an O vacancy with added F near the interface of amorphous SiO2 on amorphous InGaZnO4 (model 2), 1.2 Å into the amorphous InGaZnO4 from interface 1 by HSE06 (remark: one site in one model; the defect moves or rebonds away from this site; a nearby site is lower; a lower structure may be missing; not checked against measurements) => energy gain on capture of a free F atom (positive if bound), Fermi level at the a-InGaZnO<sub>4</sub> valence band maximum 2.25 eV, binding energy E<sub>b</sub> referenced to an isolated F atom, positive for a bound state, for the Fermi level at the middle of the amorphous InGaZnO<sub>4</sub> band gap 3.56 eV, energy released on binding a free F atom, with the Fermi level at the conduction-band minimum of amorphous InGaZnO<sub>4</sub> 4.87 eV
O-deficient site (V_O) with added F close to the a-HfO<sub>2</sub>/a-InGa<sub>3</sub>Zn<sub>2</sub>O<sub>8</sub> interface, 0.7 Å into the amorphous InGa3Zn2O8 from interface 1 by HSE06 (remark: one site in one model; includes a wider rearrangement of the stack; not checked against measurements) => binding energy of F relative to a free F atom (positive if bound), charge state +1 before and after binding 5.40 eV
Ge dangling bond (backed by two Si and one Ge) with added F near the interface of SiO2 on relaxed Si0.25Ge0.75(001), 1.4 Å into the Si0.25Ge0.75 from interface 1 by r2SCAN (remark: one site in one model; the site was built around H, so may be tight; a lower structure may be missing; not checked against measurements) => binding energy of F relative to a free F atom (positive if bound), charge state 0 before and after binding 4.75 eV, binding energy with respect to free atomic fluorine (positive if favorable) for a Fermi level at the Si<sub>0.25</sub>Ge<sub>0.75</sub> valence band edge 4.75 eV, energy cost of removing the bound F as a free atom with E<sub>F</sub> at mid-gap of Si<sub>0.25</sub>Ge<sub>0.75</sub> 4.75 eV, energy released on binding a free F atom with the Fermi level at the bottom of the Si<sub>0.25</sub>Ge<sub>0.75</sub> conduction band 4.56 eV
defect complex of N_O and F near the interface of amorphous Al<sub>2</sub>O<sub>3</sub> on amorphous InGaZnO<sub>4</sub>, 6.5 Å into the amorphous InGaZnO4 from interface 1 by HSE06 (remark: one site in one model; includes a wider rearrangement of the stack; an unsure charge correction; its depth differs with its charge; not checked against measurements) => binding energy of F relative to a free F atom (positive if bound), charge state +4 before and after binding 4.90 eV, energy gain on capture of a free F atom (positive if bound), Fermi level at the a-InGaZnO<sub>4</sub> valence band maximum 4.90 eV, binding energy E<sub>b</sub> referenced to an isolated F atom, positive for a bound state, for the Fermi level at the middle of the amorphous InGaZnO<sub>4</sub> band gap 4.41 eV
a C dangling bond (backed by three Si) with added F near the interface of SiO2 on the polar faces of 4H-SiC, 0.9 Å into the 4H-SiC from interface 2, the C face, (000-1), of 4H-SiC against SiO2 by HSE06 (remark: one site in one model; the site was built around H, so may be tight; a lower structure may be missing; not checked against measurements) => binding energy of F relative to a free F atom (positive if bound), charge state 0 before and after binding 3.33 eV, binding energy of F relative to the gas-phase atom (Fermi energy at the valence-band maximum of 4H-SiC, positive if favourable) 3.33 eV, F removal energy referenced to the free atom at E<sub>F</sub> = (E<sub>c</sub> + E<sub>v</sub>)/2 of 4H-SiC (positive if bound) 3.33 eV, fluorine binding energy referenced to the isolated atom in the n-type limit (Fermi energy at the CBM of 4H-SiC, positive if favorable) 2.06 eV
O-deficient site (V_O) with added F close to the a-HfO<sub>2</sub>/a-InGaZn<sub>4</sub>O<sub>7</sub> interface, 6.7 Å into the amorphous InGaZn4O7 from interface 1 by HISS (remark: one site in one model; not checked against measurements) => binding energy of F relative to a free F atom (positive if bound), charge state +1 before and after binding 6.22 eV
F added to a threefold-coordinated Si atom (bonded to three C) near the 4H-SiC(0001)–Al<sub>2</sub>O<sub>3</sub> interface, 0.9 Å into the 4H-SiC from interface 1, the Si face, (0001), of 4H-SiC against Al2O3 by r2SCAN (remark: one site in one model; the site was built around H, so may be tight; a lower structure may be missing; not checked against measurements) => binding energy of F relative to a free F atom (positive if bound), charge state 0 before and after binding 6.74 eV, binding energy of F relative to the gas-phase atom (Fermi energy at the valence-band maximum of 4H-SiC, positive if favourable) 5.61 eV, F removal energy referenced to the free atom at E<sub>F</sub> = (E<sub>c</sub> + E<sub>v</sub>)/2 of 4H-SiC (positive if bound) 6.74 eV, fluorine binding energy referenced to the isolated atom in the n-type limit (Fermi energy at the CBM of 4H-SiC, positive if favorable) 6.27 eV
In dangling bond (backed by two As and one O) with added F near the interface of HfO2 on In-terminated InAs(001), 0.2 Å into the InAs from interface 1, the upper cation-terminated (001) face of InAs against HfO2 by HSE06 (remark: one site in one model; the site was built around H, so may be tight; a lower structure may be missing; the passivant also bonds to other atoms; not checked against measurements) => binding energy of F relative to a free F atom (positive if bound), charge state 0 before and after binding 4.91 eV, binding energy with respect to free atomic fluorine (positive if favorable) for a Fermi level at the InAs valence band edge 3.91 eV, energy cost of removing the bound F as a free atom with E<sub>F</sub> at mid-gap of InAs 4.03 eV, energy released on binding a free F atom with the Fermi level at the bottom of the InAs conduction band 4.15 eV
an O vacancy with added F near the interface of amorphous Al2O3 on amorphous In3GaZn2O8, 2.6 Å into the amorphous In3GaZn2O8 from interface 1 by HSE06 (remark: one site in one model; the defect moves or rebonds away from this site; a lower structure may be missing; not checked against measurements) => energy gain on capture of a free F atom (positive if bound), Fermi level at the a-In<sub>3</sub>GaZn<sub>2</sub>O<sub>8</sub> valence band maximum 2.96 eV, binding energy E<sub>b</sub> referenced to an isolated F atom, positive for a bound state, for the Fermi level at the middle of the amorphous In<sub>3</sub>GaZn<sub>2</sub>O<sub>8</sub> band gap 4.09 eV
Si dangling bond (Si_3≡Si•) with added F near the Si<sub>2</sub>N<sub>2</sub>O/Si(001) interface, 1.0 Å into the Si from interface 2 by HSE06 (remark: one site in one model; the site was built around H, so may be tight; a lower structure may be missing; not checked against measurements) => binding energy of F relative to a free F atom (positive if bound), charge state 0 before and after binding 5.33 eV, fluorine binding energy referenced to the free atom for a Fermi level at the silicon valence band edge (positive when bound) 5.33 eV, E<sub>bind</sub> (isolated F atom reference, E<sub>F</sub> = E<sub>V</sub> + E<sub>g</sub>/2 of Si, > 0 if bound) 5.33 eV, binding energy E<sub>b</sub> with respect to a free F atom (E<sub>F</sub> at the Si CBM, E<sub>b</sub> > 0 if bound) 5.14 eV
an O vacancy with added F near the interface of amorphous HfO2 on amorphous In3GaZn2O8, 0.5 Å into the amorphous In3GaZn2O8 from interface 1 by HISS (remark: one site in one model; a lower structure may be missing; not checked against measurements) => energy gain on capture of a free F atom (positive if bound), Fermi level at the a-In<sub>3</sub>GaZn<sub>2</sub>O<sub>8</sub> valence band maximum 3.47 eV, binding energy E<sub>b</sub> referenced to an isolated F atom, positive for a bound state, for the Fermi level at the middle of the amorphous In<sub>3</sub>GaZn<sub>2</sub>O<sub>8</sub> band gap 5.07 eV
a Si dangling bond (backed by two Si and one Ge) with added F near the interface of HfO2/SiO2 on Si0.75Ge0.25(001) strained to Si, 0.5 Å into the Si0.75Ge0.25 from interface 1, the upper (001) face of Si0.75Ge0.25 against SiO2 by HISS (remark: one site in one model; the site was built around H, so may be tight; a lower structure may be missing; not checked against measurements) => binding energy of F relative to a free F atom (positive if bound), charge state 0 before and after binding 5.79 eV, binding energy with respect to free atomic fluorine (positive if favorable) for a Fermi level at the Si<sub>0.75</sub>Ge<sub>0.25</sub> valence band edge 5.79 eV, energy cost of removing the bound F as a free atom with E<sub>F</sub> at mid-gap of Si<sub>0.75</sub>Ge<sub>0.25</sub> 5.79 eV, energy released on binding a free F atom with the Fermi level at the bottom of the Si<sub>0.75</sub>Ge<sub>0.25</sub> conduction band 5.51 eV
O-deficient site (V_O) with added F close to the a-HfO<sub>2</sub>/a-InGaZnO<sub>4</sub> interface, 1.0 Å into the amorphous InGaZnO4 from interface 1 by r2SCAN (remark: one site in one model; not checked against measurements) => binding energy of F relative to a free F atom (positive if bound), charge state 0 before and after binding 4.50 eV
Si dangling bond (backed by two Si and one O) with added F near the interface of La-doped HfO2/SiO2 on Si(001), 0.5 Å into the Si from interface 1, the upper (001) face of Si against SiO2 by r2SCAN (remark: one site in one model; the site was built around H, so may be tight; a lower structure may be missing; not checked against measurements) => binding energy of F relative to a free F atom (positive if bound), charge state 0 before and after binding 6.30 eV, fluorine binding energy referenced to the free atom for a Fermi level at the silicon valence band edge (positive when bound) 6.30 eV, E<sub>bind</sub> (isolated F atom reference, E<sub>F</sub> = E<sub>V</sub> + E<sub>g</sub>/2 of Si, > 0 if bound) 6.30 eV, binding energy E<sub>b</sub> with respect to a free F atom (E<sub>F</sub> at the Si CBM, E<sub>b</sub> > 0 if bound) 6.30 eV
O-deficient site (V_O) with added F close to the a-Al<sub>2</sub>O<sub>3</sub>/a-SiO<sub>2</sub> interface, 1.2 Å into the amorphous Al2O3 from interface 1 by HISS (remark: one site in one model; a nearby site is lower; a lower state of another sort isn't counted; includes a wider rearrangement of the stack; a lower structure may be missing; not checked against measurements) => energy gain on capture of a free F atom (positive if bound), Fermi level at the a-Al<sub>2</sub>O<sub>3</sub> valence band maximum 2.96 eV, binding energy E<sub>b</sub> referenced to an isolated F atom, positive for a bound state, for the Fermi level at the middle of the amorphous Al<sub>2</sub>O<sub>3</sub> band gap 6.21 eV
Si dangling bond (backed by three O) with added F near the interface of SiO2 on Si0.75Ge0.25(110) strained to Si, 4.3 Å into the amorphous SiO2 from interface 2 by HISS (remark: one site in one model; the site was built around H, so may be tight; a lower structure may be missing; not checked against measurements) => binding energy of F relative to a free F atom (positive if bound), charge state 0 before and after binding 7.07 eV, binding energy with respect to free atomic fluorine (positive if favorable) for a Fermi level at the Si<sub>0.75</sub>Ge<sub>0.25</sub> valence band edge 6.29 eV, energy cost of removing the bound F as a free atom with E<sub>F</sub> at mid-gap of Si<sub>0.75</sub>Ge<sub>0.25</sub> 6.86 eV, energy released on binding a free F atom with the Fermi level at the bottom of the Si<sub>0.75</sub>Ge<sub>0.25</sub> conduction band 7.07 eV